Formula	Symmetry	Functional	Volume [Å³ per atom]
Pd4SiGe	No. 74	MACE-MPA-0 (machine-learned potential)	15